Task: estimate the PBEsol result for a 2D sheet of ClCrP.
Answer: magnetic moment per atom 0.67 μB/atom

Q: What does PBE give for MnCu7Sb4 (Amm2) (+2% uniaxial strain along [001])?
A: The magnetic moment per atom is 0.27 μB/atom.